DFT results

Formula & Symmetry & System & Functional & Remark & Result \\
\hline
YSbO3 & R3m & at 1.5 GPa & r2SCAN & - & calculated band-gap energy 3.96 eV \\
CuHg2GaS4 & I-42m & - & PET-OMat-S (machine-learned potential) & without LO-TO splitting & top zone-centre optical mode 299 cm⁻¹ \\
orthorhombic BaCaHf$_2$O$_6$ & Imm2 & - & r2SCAN+D3(BJ)-ATM & - & calculated band-gap energy 4.66 eV \\
trigonal TaTi$_3$Sb$_2$P$_2$ & P3m1 & - & PBEsol & - & wavenumber of the lowest-lying optical phonon at the Brillouin zone centre (negative if imaginary) 94.52 cm⁻¹ \\
YRh2PtB & P4/mmm & - & HSE06 & without LO-TO splitting & top zone-centre optical mode 579 cm⁻¹ \\
trigonal Rb$_2$LiAlF$_6$ & P$\bar{3}$m1 & - & PBEsol & - & C$_{13}$ 1.88 GPa; C$_{33}$ 83.58 GPa; C$_{44}$ 1.78 GPa; Poisson's ratio (Voigt–Reuss–Hill average) 0.339 \\
tetragonal VPtAl$_2$ & P4/mmm & - & HSE06 & - & formation energy per atom -0.73 eV atom⁻¹ \\
orthorhombic V$_2$CSi & Pmn2$_1$ & at the lattice parameters of Mo$_2$CSi & r2SCAN & - & average nearest-neighbor distance 2.163 angstrom; first-shell ⟨d⟩ at the V site 2.044 angstrom \\